Computed values

[r²SCAN+rVV10] zero-bias junction of w-Al0.67Sc0.33N(0001) with Zr-terminated ZrN(111) on both sides, t = 8 cation layers, cation-ordered alloy (minority species in zigzag chains), ZrN (B1) strained to lattice-match the film, abrupt monodomain model, P directed toward this interface (remark: not checked against measurements): areal density of contacts from the film's Sc to the electrode's Zr = 10.9 per nm², shortest length of contacts from the film's Sc to the electrode's Zr = 3.20 Å, mean length of contacts from the film's Sc to the electrode's Zr = 3.20 Å
[HSE06 on r²SCAN geometries] amorphous InGaZnO4 with a low mass density of 4.75 g cm⁻³, Zn atom (bonded to 4 O; 3.17 Å from the defect) at an O vacancy holding one H (charge +1; as H on metal; the missing O was bonded to 3 In; nearest metals In at 1.9 Å, In at 2.1 Å, In at 2.1 Å, Zn at 3.2 Å and Zn at 3.4 Å) (remark: such values missed their lab check; a learned potential made the glass): quadrupole coupling C_Q of ⁶⁷Zn = 28.0 MHz
[rev-vdW-DF2] Al(N(CH3)2) adsorbed on Al-terminated RuAl(100) (remark: this method missed its lab check): formation energy (against Al(s), CH4(g), NH3(g) and H2(g)) = 1.18 eV
[PBEsol (partly with r²SCAN force constants) + T-matrix and Boltzmann transport] zinc blende gallium arsenide, point defect Cl_As, charge state +2, free-carrier scattering neglected, defect concentration 1 × 10²⁰ cm⁻³ (remark: the same calculation in r2SCAN missed its lab check on dopants that give free carriers): lattice thermal conductivity at 300 K (with only the defect's mass change) = 33.5 W/(m K)